First-principles data

monoclinic NiMo₃Ti₂ (space group Cm, no. 8), P = 6 GPa
functional: r2SCAN meta-GGA
computed energy gap: 0.00 eV

tetragonal GeS₂ (space group P4₂/nmc, no. 137), (001) plane strained biaxially by -3%
functional: GW (G0W0@PBE)
computed energy gap: 2.44 eV
lab value: unstrained GeS2 (amorphous): optical gap = 3.15 eV

CdHgTe2 (space group P-6m2), started as P-6m2
functional: r2SCAN meta-GGA
computed energy gap: 0.00 eV

wurtzite LiCl, (0001) plane strained biaxially by -2.4%
functional: HSE06@PBE
computed energy gap: 7.41 eV
lab value: unstrained LiCl (rock salt, Fm-3m): band gap = 9.4 eV (mostly low-temperature values)

ReO3-type AlF₃, uniaxial strain ε = -1.5% along [001]
functional: HSE06@PBE
computed energy gap: 10.04 eV
lab value: unstrained AlF3 (R-3c): band gap = 11.0 eV (approximate value)

tetragonal PdPt₆Li (space group P4/mmm, no. 123), uniaxial strain ε = -1% along [001]
functional: vdW-DF-cx
computed energy gap: 0.00 eV

WNbS₂Se₂, isolated sheet, uniaxially strained by +1% along a shortest lattice vector, transverse dimensions unchanged
functional: DFT (PBEsol)
computed energy gap: 0.00 eV

rhombohedral BiHg₂Br (space group R3̄m, no. 166)
functional: DFT (PBE)
computed energy gap: 0.00 eV